Computed values

When Mn2NZn2 (space group Cmmm) is calculated with PBEsol (remark: not the ground state), the formation enthalpy is -0.08 eV/atom. We ran PBEsol on Ba2TiSnO6 (space group P4/mmm) (remark: doubtful: it includes the strain energy of another functional's geometry) and found that its formation enthalpy is -2.73 eV/atom. We ran LDA on antifluorite Mg2Sn and found that its formation enthalpy is -0.19 eV/atom. Measurements on it find a formation enthalpy of -80.4 kJ/mol (298 K, derived from thermodynamic data). We ran SevenNet-0 (machine-learned potential) on B20 CoSi (space group P213) and found that its formation enthalpy is -0.63 eV/atom. As measured, it has a formation enthalpy of -24 kcal/mol (FeSi type). We ran PBEsol on FeCo3B4 (space group Cm) and found that its formation enthalpy is -0.45 eV/atom. We ran PBE on BaPbZr2O6 (space group Pmm2) and found that its formation enthalpy is -2.89 eV/atom. When As3BiGa7N3 (space group R3m) is calculated with MACE-MPA-0 (machine-learned potential), the formation enthalpy is -0.08 eV/atom. When Be4CdSTe4 (space group Imm2) is calculated with PBE+D3(BJ) (remark: doubtful: it includes the strain energy of another functional's geometry), the formation enthalpy is -0.40 eV/atom. When Ga4AlP3As2 (space group Cm) is calculated with PBEsol, the formation enthalpy is -0.39 eV/atom. When HfTa4C5 (space group Immm) is calculated with PBE, the formation enthalpy is -0.74 eV/atom. When GePbSn2 (space group P3m1) is calculated with PBE+SOC, the formation enthalpy is 0.16 eV/atom. When MgO3SnZn (space group P3m1) is calculated with PBE, the formation enthalpy is -1.63 eV/atom.